First-principles data

When BaMoO4 (I41/a) is measured, the density is 4.975 g/cm³ (scheelite) and a = 5.581, c = 12.819 Å (tetragonal, ball-milled 30 min at 850 rpm, 27 nm crystallites, powder XRD). scheelite-type barium molybdate was studied in DFT (PBE), where its mass per unit volume equals 4.712 g/cm3, its average nearest-neighbor distance equals 1.954 Å, its unit cell dimension a equals 5.677 Å, its length of lattice vector c equals 13.00 Å and its avg. distance from Mo to its 4 NNs equals 1.785 Å.
NbVN2 (space group P-6) was studied in DFT (PBEsol), where its mass per unit volume equals 6.926 g/cm3, its average nearest-neighbor distance equals 1.967 Å, its unit cell dimension a equals 5.037 Å, its length of lattice vector c equals 5.626 Å and its avg. distance from Nb to its 6 NNs equals 2.131 Å.